DFT results

According to rev-vdW-DF2, the net deposition reaction RuF5 (g) + 5⁄2 CH3CH(CH3)OH (g) -> Ru (s) + 5⁄2 CH3C(CH3)O (g) + 5 HF (g) (remark: this method missed its lab check, putting depositions too far uphill) has an electronic reaction energy of -2.56 eV, a reaction free energy with each gas at 1 bar (200 °C) of -5.59 eV, a reaction free energy with each gas at 1 bar (300 °C) of -6.16 eV and a reaction free energy with each gas at 1 bar (400 °C) of -6.73 eV.
According to ωB97M-V//ωB97X-D3(BJ), the homogeneous gas reaction MoO2F2 + H2 → Mo(OH)2F2 (addition route) (remark: not checked against measurements) has an activation enthalpy at 298 K (from separated reactants, singlet path) of 204.6 kJ/mol.
According to harmonic transition-state theory on RPBE//rev-vdW-DF2, RhCl(CO)2* + BH2* → Rh(CO)2* + BH2Cl* on Rh(211) has a log10 of the forward rate constant in s⁻¹ (200 °C, per site at unit coverages) of 4.3, a log10 of the forward rate constant in s⁻¹ (300 °C, per site at unit coverages) of 5.8, a log10 of the forward rate constant in s⁻¹ (400 °C, per site at unit coverages) of 6.8 and a log10 of the backward rate constant in s⁻¹ (300 °C, per site at unit coverages) of 7.8.
According to B2GP-PLYP-D3(BJ)//ωB97X-D3(BJ), gaseous Rh(CO)(PF3)⁺ (singlet, cation of: carbonyl(trifluorophosphine)rhodium) has an electronic energy of the triplet relative to the singlet of 0.42 eV.
At the RPBE//rev-vdW-DF2 level, SiCl2F adsorbed on Si-terminated CoSi2(111) (remark: the same calculation in rev-vdW-DF2 missed its lab check) shows a formation energy (against HF(g), SiH4(g), HCl(g) and H2(g)) of -2.82 eV.
At the r2SCAN+rVV10 level, hexafluorobutadiene adsorbed on Ir(111), with a quarter layer of O in fcc hollows (2×2) (coverage 0.98 per nm², reacted: split into F (on Ir) and C4F5 (on Ir and O), 1 C-F bond opened) (remark: not checked against measurements; other products may be lower) shows a reactive adsorption energy from the gas (negative if exothermic) of -3.57 eV.
At the rev-vdW-DF2//r2SCAN+rVV10 level, the reaction Hf(NMe2)4 → C8H23HfN4* + H* (by C-H scission; Hf(NMe2)4 = tetrakis(dimethylamido)hafnium) at a full inhibitor layer of 3-hexyne (bound by hexyne → C6H9* + ½ H2; 3.3 per nm²), less one molecule per cell, on clean Mo(110) surface (supercell area of 1.54 nm²) (remark: not checked against measurements) shows a transition-state energy (relative to the separated reactants) of 0.00 eV, an activation barrier (from the adsorbed state) of 0.72 eV, a shift of the transition-state energy by the inhibitor (inhibited less uninhibited surface, each at its best site) of 2.82 eV and a reaction energy (from the separated reactants to the adsorbed products) of -0.87 eV.
At the transition-state theory on r2SCAN+rVV10 level, the reaction Si2H6(g) → SiH3* + SiH3* (dissociative adsorption; SiH3 goes to the P atom and SiH3 to the Si atom) at the two atoms of one dimer (bare Si and bare P) on H-terminated Si(001)-(2×1) except at the reaction site (surface supercell of 2.36 nm²) (remark: this method missed its lab check on barriers) shows a log10 of the rate of crossing the barrier in s⁻¹ (from the gas at 1 Torr, per free site, 400 °C) of 1.3, a log10 of the rate of crossing the barrier in s⁻¹ (from the gas at 1 Torr, per free site, 600 °C) of 1.7, a log10 of the rate of crossing the barrier in s⁻¹ (from the gas at 1 Torr, per free site, 800 °C) of 1.9, a log10 of the rate of crossing the barrier in s⁻¹ (from the gas at 1 Torr, per free site, 1000 °C) of 2.1, a log10 of the rate constant of crossing the barrier in s⁻¹ (from the adsorbed state, 400 °C) of 9.0 and a log10 of the rate constant of crossing the barrier in s⁻¹ (from the adsorbed state, 600 °C) of 9.8.
According to r2SCAN-D4//rev-vdW-DF2, solid In(C15H27P2) (C15H27P2 has SMILES CC(C)(C)c1pc(C(C)(C)C)c(C(C)(C)C)[p-]1) (molecular crystal in P-1 with Z = 2 in the primitive cell, ordered approximant of a disordered structure) (remark: the same calculation in rev-vdW-DF2 missed its lab check on differences between like compounds) has a static sublimation energy (no vibrations) of 109.2 kJ/mol, a sublimation enthalpy at 298 K (estimated as the static energy minus 2RT) of 104.3 kJ/mol and a D4 dispersion part of the static sublimation energy of 77.4 kJ/mol.
At the HSE06-D3(BJ)//r2SCAN+rVV10 level, the etch step (*Si)2SiF2 + HCl(g) → (*Si)SiClF2 + *SiH (HCl breaking the Si-Si back bond; once the site has reacted with 1 HF) on Si(100)(2×1)-H, one H atop each dimer atom (cell area 1.18 nm²) (remark: not checked against measurements) shows an adsorption energy before reaction (negative if bound) of -0.24 eV and a reaction energy (from the separated reactants to the product) of -0.65 eV.
At the RPBE//r2SCAN+rVV10 level, the removal of one surface atom as AlBr(g) on clean Al(111) surface after uptake of 7.3 Br atoms/nm² (cell area 0.83 nm²) (remark: not checked against measurements; a rebuilt layer, which a real surface needn't reach; an upper bound) shows a removal energy (at the easiest site found, with any ligands taken from the surface) of 1.94 eV.
At the r2SCAN+rVV10 level, Pca21-phase Hf0.5Zr0.5O2 doped with 6.25% Y and 3.12% Ce (cation-site basis) and containing 1.56% compensating O vacancies (O-site basis) (no applied stress, Zr15Hf14Y2CeO63 quasirandom supercell (one configuration), homogeneous reversal via polar-spacer layer interchange) (remark: this method missed its lab check; real films switch at far lower fields) shows an intrinsic coercive field from the path's steepest slope (forward) of 10.6 MV/cm and an intrinsic coercive field from the path's steepest slope (backward) of 7.2 MV/cm.
According to r2SCAN + a Boltzmann size-effect model, AlB2-type MgB2 (P6/mmm) (averaged over orientations, single crystal with fully diffuse surfaces) (remark: not checked against measurements; its bulk resistivity comes from a calculation that missed its lab check) has a thin-film resistivity at 295 K (5 nm thick) of 15.3 μΩ cm, a thin-film resistivity at 295 K (10 nm thick) of 11.1 μΩ cm, a thin-film resistivity at 295 K (20 nm thick) of 8.72 μΩ cm and a thin-film resistivity at 295 K (50 nm thick) of 7.19 μΩ cm.
According to r2SCAN+rVV10, AlMe2(OiPr) adsorbed on bare bixbyite Y2O3(111) (molecular adsorption, coverage 0.52 nm⁻²) has a deformation energy of the surface of 0.41 eV, a deformation energy of the adsorbate of 0.86 eV, an interaction energy of the deformed adsorbate and surface of -5.05 eV and a nonlocal dispersion term of the adsorption energy of -0.55 eV.
At the r2SCAN+rVV10 level, one Ru atom on a free-standing pristine HfS2 monolayer with the octahedral 1T structure (adatom at its binding site) shows a Bader charge of Ru of 0.24 e, a Hirshfeld moment of Ru of 1.58 μB, a net spin moment of 2 μB, a shortest Ru-S distance of 2.32 Å and a shortest Ru-Hf distance of 2.89 Å.
According to r2SCAN ΔSCF on r2SCAN+rVV10 geometries, a surface Ti atom (bonded to 5 O; 1.7 Å below the surface's top heavy atom; one of 9 alike) of hydroxylated anatase TiO2(001), with 4.7 terminal OH per nm² (remark: the real surface's full reconstruction is left out; its calibration, in a metal, may not carry over; less sure for a transition metal in a compound) has a core-level Ti 2p3/2 binding energy (from the vacuum level, calibrated to one measured line) of 463.21 eV.
According to harmonic transition-state theory on optB88-vdW//rev-vdW-DF2, splitting of Al(CH3)I2* into co-products AlI2* and CH3* on the (111) face of copper (remark: the same calculation in rev-vdW-DF2 missed its lab check on barriers) has a log10 of the forward rate constant in s⁻¹ (200 °C) of -1.1, a log10 of the forward rate constant in s⁻¹ (300 °C) of 1.2, a log10 of the forward rate constant in s⁻¹ (400 °C) of 2.8, a log10 of the backward rate constant in s⁻¹ (300 °C, per site at unit coverages) of 10.8 and a log10 of the reaction probability per collision from the gas (300 °C) of 0.0.
At the DFT (LDA) level, Ti-substituted wurtzite Al0.75Sc0.25N (cation-site fraction 12.5%) with compensating cation vacancies (cation-site fraction 4.17%) (zero stress, single Al28Sc12Ti6N48 SQS, monodomain state) (remark: the same calculation in r2SCAN+rVV10 missed its lab check; functionals disagree widely) shows a piezoelectric constant d33,f of a clamped film (along c) of 50.82 pm/V.
At the DFT-HSE06 level, oxygen vacancy in amorphous mixed In–Zn oxide, metal ratio In:Zn = 2:1 (avg. over sites) (remark: a learned potential made the glass; not checked against measurements) shows a lowest single-hop barrier (charge +2, the vacancy moves) of 0.64 eV.
At the CCSD(T)//ωB97X-D3(BJ) level, the gas-phase dissociative electron attachment e⁻ + Fe(allyl) → Fe⁻ + allyl (remark: not checked against measurements; a ground state's spin is unsure) shows a thermochemical threshold energy at 0 K of 1.40 eV.
At the RPBE on r2SCAN+rVV10 geometries level, single Au atom on free-standing monolayer 1H-MoSe2 with a V_MoSe3 vacancy complex (one Mo and three neighbouring Se, cut from the upper face) (remark: the same calculation in r2SCAN+rVV10 missed its lab check) shows a binding energy (at its deepest site, against the free atom, positive if bound) of 2.42 eV, an energy relative to the free atom (at the transition state for passing through) of -1.90 eV, an energy relative to an adatom on the pristine sheet (at its deepest site) of -2.10 eV and an energy relative to an adatom on the pristine sheet (at the transition state for passing through) of -1.57 eV.
According to r2SCAN-D4//ωB97X-D3(BJ), the gas-phase abstraction Ru(Me-amd)2(CO)2 + H → Ru(CH3NC(CH3)NCH2)(Me-amd)(CO)2 + H2 (Me-amd: N,N'-dimethylacetamidinate) (remark: the same calculation in ωB97M-V missed its lab check on transition metals' reaction enthalpies) has a reaction enthalpy at 298 K of -95.5 kJ/mol.
At the DFT-PBEsol level, O at the coincidence interface of Ir(111) with N-terminated WC-type TaN(0001) (one solute atom per 1.02 nm², matched at 16:13 surface cells, rotated by 13.9°, TaN strained by 2.7% and 2.7%) (remark: not checked against measurements; an idealized interface, with no sites tried inside the TaN) shows a segregation energy from a substitutional site in bulk Ir (negative if bound) (most stable site) of -2.41 eV.
According to DFT-HSE06, polar orthorhombic (Pca21) ZrO2 with Y on 6.25% of the cation sites, Gd on 6.25% of the cation sites and compensating vacancies on 3.12% of the O sites (stress-free, one quasi-random Zr28Y2Gd2O62 cell) (remark: not checked against measurements; a more distorted form of the stress-free polar phase is lower) has a mean optical permittivity of 4.51.
According to ωB97M-V/SMD//B3LYP-D4, the second intermediate in the aqueous cleavage of the Ga-Sb bond of GaCl2(H2O)-SbH2 (a cluster model of GaSb) by HBr (3 further explicit waters, etchant at 1 mol/L, its parts already together, a path on which the metal first binds the new group; at this point: with the bond whole and a new group other than water on the metal) has a Ga-Sb Wiberg bond order (bond to the leaving group) of 0.79, an intrinsic atomic orbital charge on the central Ga of 0.55 e, an intrinsic atomic orbital charge on the leaving Sb of 0.75 e and a Ga-Br Wiberg bond order (new bond) of 0.88.
At the DFT-r2SCAN level, an O atom (bonded to 2 In and 2 Zn; 3.65 Å from the defect) at interstitial H (charge -1; as a hydroxyl; nearest metals Zn at 2.6 Å, In at 2.7 Å, In at 2.8 Å, Zn at 2.9 Å and Zn at 2.9 Å) in amorphous ternary oxide containing indium and zinc in a mole ratio of 1 to 3 (remark: such values missed their lab check; a learned potential made the glass; it may ionize in a larger cell; metals trap two of the electrons, and in HSE06 such forms are almost never as stable as charge +1) shows a quadrupole coupling C_Q of ¹⁷O of 3.96 MHz and a field-gradient asymmetry η of 0.57.
At the r2SCAN+rVV10 level, the ligand transfer F* + Hhfac → hfac* + HF, which hands hfac to a top Al atom (originally bonded to 2 O and 2 F) on fluorinated α-Al2O3(0001) with 10.2 F/nm² (cell area 1.37 nm²) (remark: the starting site has a lower form) shows a length of the new O-Al bond in the product of 1.81 Å.
According to DFT-r2SCAN, an O atom (of a hydroxyl; neighbours Zn at 2.01 Å (which has 4 O), Zn at 2.03 Å (4 O), Zn at 2.10 Å (4 O); H at 0.977 Å; 0.98 Å from the defect) at interstitial H (charge -1; as a hydroxyl; nearest metals In at 2.3 Å, Zn at 2.4 Å, Zn at 2.5 Å, Zn at 2.5 Å and Zn at 2.6 Å) in amorphous ternary oxide containing indium and zinc in a mole ratio of 1 to 5 (remark: such values missed their lab check; a learned potential made the glass; metals trap two of the electrons, and in HSE06 such forms are almost never as stable as charge +1) has a quadrupole coupling C_Q of ¹⁷O of -5.56 MHz and a field-gradient asymmetry η of 0.12.
According to PBEsol with spin–orbit coupling + Landauer transport, the W2N (fcc metal with ordered N in half of its octahedral holes)(001) / fcc Cu(111) junction (layers listed bottom to top, 3:10 commensurate supercell, up to 1.1% strain, close-packed directions misaligned by 14° between successive crystals) (remark: the same calculation in r2SCAN missed its lab check on sharp joins of pure metals; an idealized interface; may not be converged) has a specific resistance of 2.97 fΩ m², a mean electron reflection probability (incident from the lower W2N) of 66.0 %, a mean electron reflection probability (incident from the upper Cu) of 78.2 % and a Landauer conductance per area of 0.2429 ×10¹⁵ S/m².
According to DD-r2SCAN, a vacancy of Zr in monoclinic ZrO2 (P21/c) (net spin 0 μB at charge 0 and 1 μB at charge -1) (remark: a lower electronic state was found; one vibration describes it poorly; from an extrapolated curve; such values missed their lab check) has a Huang Rhys factor (charge -1, from the geometry of charge 0) of 130.
According to rev-vdW-DF2, the reaction RuCl2(CO)* → RuCl(CO)* + Cl* on Ru/Si-terminated CsCl-type RuSi(110) (remark: this method puts whole depositions too far uphill) has a reaction energy (each species adsorbed separately) of 0.14 eV.
According to DFT-r2SCAN, an O atom (bonded to 2 In and 2 Ga; 3.29 Å from the defect) at an O vacancy holding one H (charge +1; as H on metal; the missing O was bonded to 2 Ga and 1 Zn; nearest metals Ga at 1.8 Å, Ga at 2.1 Å, Zn at 2.7 Å, In at 3.6 Å and In at 3.9 Å) in amorphous InGaZnO4 of low density (5.24 g/cm³) (remark: such values missed their lab check; a learned potential made the glass; the sign means little, as η is near 1) has a quadrupole coupling C_Q of ¹⁷O of 3.45 MHz and a field-gradient asymmetry η of 0.92.